Simulation summary

With EAM (force field), we obtain for NiAu$_3$Al$_8$ (space group Pm$\bar{3}$m) an elastic constant C11 of 66.38 GPa, an elastic constant C12 of 76.80 GPa and an elastic constant C44 of -31.18 GPa.